the gas-phase reaction MoOF4 + Si(OOH)(OSiH3)3 → MoO(OOSi(OSiH3)3)F3 + HF, second reactant: a molecular model of a hydroperoxide; surface modeled: silica
functional: ωB97X-D3(BJ)
remark: another of the model's groups binds in the highest saddle, which may lie too low
activation entropy at 298 K and 1 bar (from separated reactants, singlet path): -214.7 J/(mol K)
zero-point contribution to the activation enthalpy (from separated reactants, singlet path): -2.9 kJ/mol

Be-doped rock-salt MgO (4 Be replacing Mg in 16 formula units), disorder represented by one quasirandom cell (P1), (001) film with both in-plane strains at -1%
functional: DFT (PBEsol)
remark: not checked against measurements
lowest zone-center optical phonon (32-atom cell, no LO-TO splitting): 170 cm-1
highest zone-center optical phonon (32-atom cell, no LO-TO splitting): 959 cm-1

Au/Pd(111) (single adatom)
functional: DFT (PBEsol)
remark: the same calculation in r2SCAN+rVV10 missed its lab check on barriers
hopping diffusion barrier in the easiest direction: 0.137 eV

amorphous Al2O3 film on amorphous InGa3Zn2O8, In atom (bonded to 5 O at 2.03 to 2.31 Å; 3.1 Å from the defect's centre; 2.4 Å into the amorphous InGa3Zn2O8 from the interface) at an O vacancy with added 2 H (charge +4; 0.7 Å into the amorphous InGa3Zn2O8 from the interface) in a stack
functional: HSE06 ΔSCF
remark: atoms' shifts narrowly missed their lab check; one small model of the interface; includes a wider rearrangement of the stack; the passivant doesn't stay bonded at the defect
core-level In 3d binding-energy shift (relative to the same atom without the defect): 0.99 eV

AlAu [P21/m], site-exchange disorder, long-range order parameter S = 0.76, with 1 fully ordered and 0 fully disordered
functional: LDA on PBEsol geometries
remark: the perfect host distorts too; a cell changed shape, which a film might not allow
density of states at the Fermi level: 0.25 states/(eV atom)
energy above the perfect crystal: 0.093 eV/atom

bare NiAl (110) substrate, surface Ni atom (bonded to 6 Al and 4 Ni, and to W of the adsorbate; 0.2 Å below the adsorbate-free surface's top heavy atom) beside reacted WF6 (split into F5W (on Al and Ni) and F (on Al)), at a coverage of 1.08/nm²
functional: r2SCAN ΔSCF on r2SCAN+rVV10 geometries
remark: its lab check passed, but had no case like this; other products may be lower
core-level Ni 2p3/2 binding energy (from the Fermi level, calibrated to one measured line): 853.48 eV
core-level Ni 2p3/2 binding-energy shift (relative to the substrate's own line): 0.61 eV
initial-state part of the Ni 2p3/2 shift (relative to the substrate's own line): 0.80 eV
final-state (screening) part of the Ni 2p3/2 shift (relative to the substrate's own line): -0.19 eV

the gas-phase dissociation Hf(O)H2 → HfH2 + O
functional: r2SCAN-D4//ωB97X-D3(BJ)
remark: not checked against measurements
bond dissociation energy at 0 K: 8.02 eV

amorphous InGaZnO4, Ga atom (bonded to 4 O; 3.88 Å from the defect) at an O vacancy holding one H (charge +1; as H on metal; the missing O was bonded to 2 Ga and 1 Zn; nearest metals Ga at 1.8 Å, Zn at 2.0 Å, Ga at 2.8 Å, Zn at 3.2 Å and In at 3.3 Å)
functional: HSE06 on r2SCAN geometries
remark: such values missed their lab check; a learned potential made the glass
quadrupole coupling C_Q of ⁷¹Ga: -12.9 MHz

bare AlN (10-10) substrate, N atom (in C2H6N; bonded to 2 C, and to Al of the surface) of the adsorbed product of the step Hf(NMe2)4 → Hf(NMe2)3* + NMe2*, at a coverage of 1.08/nm²
functional: r2SCAN ΔSCF on r2SCAN+rVV10 geometries
remark: not checked against measurements; the product may have lower forms
core-level N 1s binding-energy shift (relative to N bonded to 2 C and Hf in gaseous Hf(NMe2)4): -0.21 eV
initial-state part of the N 1s shift (relative to N bonded to 2 C and Hf in gaseous Hf(NMe2)4): 0.86 eV
final-state (screening) part of the N 1s shift (relative to N bonded to 2 C and Hf in gaseous Hf(NMe2)4): -1.07 eV

Al3Cu2 [P-3m1]
functional: r2SCAN + Boltzmann transport with electron-phonon scattering
remark: this method missed its lab check on Hall coefficients for a constant mean free path
ordinary weak-field Hall coefficient at 295 K (negative if electron-like) (field along a): 2.61 ×10⁻¹⁰ m³/C
ordinary weak-field Hall coefficient at 295 K (negative if electron-like) (field along c): 2.24 ×10⁻¹⁰ m³/C
ordinary weak-field Hall coefficient at 295 K (negative if electron-like) (averaged over directions): 2.48 ×10⁻¹⁰ m³/C
phonon-limited Hall mobility at 295 K (from the means over directions): 38 cm²/(V s)

antiferrodistortive strontium titanium oxide, strontium vacancy (V_{Sr}), charge -2, atom: O with 2 Ti at 1.91 to 1.95 Å and 3 Sr at 2.61 to 2.78 Å, 2.9 Å from the defect
functional: r2SCAN meta-GGA
Bader charge of O (ground state): -1.27 e
change in the Bader charge of O (from the perfect crystal): 0.04 e

S phase (MgCuAl2), J ∥ [100] on (011), single crystal, Fuchs-Sondheimer-type diffuse surfaces with p = 0
functional: r2SCAN + a Boltzmann size-effect model
remark: not checked against measurements; its bulk resistivity comes from a calculation that missed its lab check
square-wire resistivity at 295 K (5 nm wide): 28.1 μΩ cm
square-wire resistivity at 295 K (10 nm wide): 16.9 μΩ cm
square-wire resistivity at 295 K (20 nm wide): 11.1 μΩ cm

In-Ga-Zn oxide (amorphous, 2:1:2 metal atomic ratio), O atom (bonded to 3 In; 3.17 Å from the defect) at an O vacancy (charge 0; the missing O was bonded to 2 In and 2 Zn; nearest metals Zn at 1.8 Å, In at 1.9 Å, Zn at 2.2 Å, In at 2.5 Å and In at 2.9 Å)
functional: LAK on r2SCAN geometries
remark: such values missed their lab check; a learned potential made the glass; it may ionize in a larger cell
quadrupole coupling C_Q of ¹⁷O: 4.37 MHz

δ-Ni2Si(100) slab in which one Ni atom 3.8 Å below the Ni-terminated surface is replaced by Mg, axis convention b < a < c
functional: RPBE on rescaled rev-vdW-DF2 geometries
remark: the same calculation in rev-vdW-DF2 missed its lab check on pure metals; the clean slab may be magnetic
substitution energy (Mg taken from solid Mg, Ni returned to ferromagnetic solid Ni): 1.48 eV

transition state of the gas-phase ligand exchange WH2Cp2 + AlH3 → WH3Cp + AlH2Cp, S = 1 pathway, step 1 of 2
functional: ωB97X-D3(BJ)
magnitude of the imaginary frequency: 115 cm-1
W-Al distance (additional bond between the two reactants): 2.65 Å
W-Al Mayer bond order (additional bond between the two reactants): 0.51
H-Al distance (additional bond between the two reactants): 1.80 Å
H-Al Mayer bond order (additional bond between the two reactants): 0.38
total Hirshfeld charge on the first reactant's atoms: 0.10 e

the gas-phase reaction SnCl3(OSiMe3) → SnCl3 + OSiMe3
functional: a collision-limit estimate on CCSD(T)//PBE0-D3(BJ)
remark: not checked against measurements
log10 of an upper bound on the high-pressure rate constant in s⁻¹ (200 °C): -23.8
log10 of an upper bound on the high-pressure rate constant in s⁻¹ (300 °C): -16.2
log10 of an upper bound on the high-pressure rate constant in s⁻¹ (400 °C): -10.9

gold [Fm-3m], palladium on a gold site at a coherent twin boundary (CTB) on (111)
functional: r2SCAN (VASP)
relaxation volume (far from the fault): -2.6 Å³

a free-standing (111) film of 8 cation layers cut from polar orthorhombic (Pca21) Hf0.5Zr0.5O2, polar axis c, Hf and Zr in alternate planes, in-plane lattice relaxed, with areas as cut, bare
functional: one-shot HSE06 on r2SCAN+rVV10 orbitals and geometries
remark: not checked against measurements; the k-mesh can miss a band edge
electron affinity (from the bulk band edge, polarization's positive face): 0.61 eV
electron affinity (from the bulk band edge, polarization's negative face): 3.90 eV

elemental silicon, complex formed by substitutional indium and an oxygen interstitial defect (In_{Si}–O_{i}), charge 0, spin 1/2, about Cs symmetry, nucleus: Si with 4 Si at 2.35 to 2.37 Å, 3.73 Å from the atom with the most spin, mean of 2 alike
functional: DD-PBE0 on HSE06 geometries
net spin on the atom (in its Voronoi cell): 0.032 electrons

the reaction CH3Br* → CH3* + Br* on Mo(111)
functional: r2SCAN+rVV10//rev-vdW-DF2
remark: not checked against measurements
reaction energy (each species adsorbed separately): -2.66 eV

Si in place of Hf paired with a vacancy of O at the 180° domain wall on (010) in polar orthorhombic (Pca21) Hf0.5Zr0.5O2, with the tetragonal pattern kept and the polar layers in register, cations ordered in planes that alternate along c, charge 0, defect at (0, 0, 0) and (0.25, -0.25, 0.25) of the non-polar parent's cell, 3-fold O site, one defect per 53 Å² of wall, wall moving with oxygen staying in its cation tetrahedron
functional: HSE06 on r2SCAN+rVV10 geometries
remark: not checked against measurements
barrier for the same area of wall without the defect: 0.145 eV

MgCp2 adsorbed on bare Ru(0001), coverage 0.99 per nm², intact
functional: r2SCAN+rVV10
remark: partly dissociated, with a bond stretched by over 18%
deformation energy of the surface: 0.32 eV
deformation energy of the adsorbate: 4.31 eV
interaction energy of the deformed adsorbate and surface: -7.44 eV
nonlocal dispersion term of the adsorption energy: -1.15 eV

Al vacancy on Al-terminated L12 Al3Lu(110), most stable bulk-truncated termination
functional: RPBE
remark: not checked against measurements; this ideal face wouldn't be stable in equilibrium
effective formation energy (against the bulk, stoichiometric crystal at 300 °C): 0.16 eV

ZnF2(110), reaction Zn* + 2 F* + 2 Ga(NMe2)3(g) → Zn vacancy + Zn(NMe2)2(g) + 2 GaF(NMe2)2(g) at a top Zn atom (originally bonded to 5 F), 1.65 nm^2 surface supercell
functional: ωB97M-V//r2SCAN+rVV10
remark: r2SCAN+rVV10 missed its lab check on which materials etch
overall reaction energy per atom removed: 3.72 eV

single gas-phase pair of neutral C and Cr atoms, lowest state found, impact parameter b = 0, vs. Ecm
functional: scalar-relativistic PBE0
remark: not checked against measurements
distance of closest approach (at 1 eV): 1.238 Å
distance of closest approach (at 3 eV): 1.178 Å
distance of closest approach (at 10 eV): 1.054 Å
distance of closest approach (at 30 eV): 0.896 Å
distance of closest approach (at 100 eV): 0.702 Å
distance of closest approach (at 300 eV): 0.522 Å

wurtzite GaN [P63mc], Se on N's site, charge +1
functional: HSE06 hybrid DFT
on-site force constant of Se (softest direction): 17.7 eV/Å²
on-site force constant of Se (intermediate direction): 17.7 eV/Å²
on-site force constant of Se (stiffest direction): 18.0 eV/Å²

reaction Al(hfac)(CH3)2* → Al(CH3)2* + hfac* on Rh(111), hfac: hexafluoroacetylacetonate
functional: harmonic transition-state theory on RPBE//rev-vdW-DF2
remark: DFT didn't follow the whole path
log10 of the backward rate constant in s⁻¹ (300 °C, per site at unit coverages): 10.3
log10 of the reaction probability per collision from the gas (300 °C): -16.8

single gas-phase pair of neutral Tc and Bi atoms, lowest state found, impact parameter b = 0, vs. Ecm
functional: scalar-relativistic CCSD(T)
remark: not checked against measurements
distance of closest approach (at 300 eV): 1.006 Å
distance of closest approach (at 1000 eV): 0.752 Å
distance of closest approach (at 3000 eV): 0.551 Å

amorphous ZrO2 film on amorphous Al2O3, O vacancy (charge +2; 5.2 Å into the amorphous Al2O3 from the interface; nearest its centre are O at 1.5 Å, Al at 1.9 Å and Al at 2.1 Å) in a stack
functional: PBEsol on HSE06 geometries
remark: atoms' shifts narrowly missed their lab check; one small model of the interface; includes a wider rearrangement of the stack
initial-state O 1s binding-energy shift caused by the defect (one atom 3.4 Å from the defect's centre): 1.39 eV
initial-state Al 2p binding-energy shift caused by the defect (one atom 3.4 Å from the defect's centre): 0.55 eV
initial-state Al 2p binding-energy shift caused by the defect (one atom 3.5 Å from the defect's centre): 1.19 eV
initial-state O 1s binding-energy shift caused by the defect (one atom 3.5 Å from the defect's centre): 1.25 eV
initial-state Al 2p binding-energy shift caused by the defect (one atom 3.6 Å from the defect's centre): 0.60 eV

In-Ga-Zn oxide (amorphous, 1:2:1 metal atomic ratio), O atom (bonded to 1 In, 1 Ga and 1 Zn; 2.80 Å from the defect) at an O vacancy holding one H (charge +1; as H on metal; the missing O was bonded to 1 In, 2 Ga and 1 Zn; nearest metals Ga at 1.8 Å, Ga at 2.1 Å, In at 2.2 Å, Zn at 2.4 Å and Zn at 3.6 Å)
functional: r2SCAN meta-GGA
remark: not checked against measurements; a learned potential made the glass; without the cell's charged background, about 0.2 eV higher per unit of positive charge; with the core hole its sign may differ
initial-state O 1s binding-energy shift (relative to its element's mean in the defect-free film): 0.00 eV
initial-state O 1s binding-energy shift (relative to the same atom without the defect): 0.05 eV

rs-AlN with 8.33 cation% Ca and 8.33 cation% Ti, zero stress, one Al40Ca4Ti4N48 special quasirandom structure (SQS)
functional: r2SCAN+rVV10
remark: this method missed its lab check
energy relative to the wurtzite phase: 254.6 meV per formula unit

gas-phase dissociation InHMe⁺ → InMe + H⁺
functional: ωB97M-V//ωB97X-D3(BJ)
remark: not checked against measurements
dissociation energy at 0 K: 8.65 eV